{"compound": "SnAsBr", "space_group": "P3m1", "method": "DFT (LDA)", "lowest Γ-point phonon frequency excluding acoustic modes (imaginary reported as negative) [cm^-1]": 40.02}
{"compound": "LiMnO2", "space_group": "Pmmn", "system": "+1.5% biaxial strain in the (010) plane", "method": "DFT-r2SCAN", "maximum distance from O to its first-shell neighbors [angstrom]": 2.255, "strain perpendicular to the (010) plane [%]": -1.481}
{"compound": "C3 Si5", "space_group": "Cm", "system": "[001]–[010] shear strain: +1.5%", "method": "SCAN", "calculated E_g [eV]": 0.00}
{"compound": "gamma-diindium trisulfide", "system": "+2% equibiaxial strain in (0001), other strain components zero", "experimental value": "In2S3 (γ, P-3m1): refractive index 3.06 (300 K, As-doped); unstrained In2S3 (I41/amd): electronic permittivity 6.5", "method": "PBE+D3(BJ)", "remark": "doubtful", "mean clamped-ion dielectric constant": 7.908, "static refractive index n(0) averaged over directions": 2.812}
{"compound": "Ag3 Co3 Mn1 O8", "space_group": "R-3m", "method": "PBE+U", "mean atomic volume [Å3/atom]": 11.3}
{"compound": "As2 Ir1 Zn1", "space_group": "R3m", "method": "MACE-MPA-0 (machine-learned potential)", "ΔE_f [eV per atom]": 0.03}
{"compound": "ordered Sn0.5Ge0.25Si0.25O2", "space_group": "Cmm2", "system": "+3% equibiaxial strain in (010), other strain components zero", "method": "HSE03", "calculated direct band gap [eV]": 1.975}
{"compound": "Mn1 Nb1 V1", "space_group": "Imma", "method": "DFT-PBE", "ΔE_f [eV per atom]": -0.18}
{"compound": "CsCl-type LuHg", "method": "DFT-PBE", "C44 [GPa]": 40.64, "Drude ħω_p (rms average over x, y and z) [eV]": 5.137, "orientationally averaged ρλ figure of merit [10⁻¹⁶ Ω m²]": 12.14, "Voigt-Reuss-Hill Poisson ratio ν_VRH": 0.321, "longitudinal wave velocity of the polycrystalline aggregate [km s⁻¹]": 2.923, "polycrystalline shear wave velocity [km s⁻¹]": 1.500}
{"compound": "Hf5Se6Te4", "space_group": "P3m1", "method": "rev-vdW-DF2", "ΔE_f [eV per atom]": -1.13}
{"compound": "Hf1 N2 Ta1", "space_group": "P-3m1", "method": "DFT-PBE", "ΔE_f [eV per atom]": -1.05}
{"compound": "YIn2N3", "space_group": "P-3m1", "method": "PET-OMAD-S (machine-learned potential)", "incompressibility [GPa]": 161}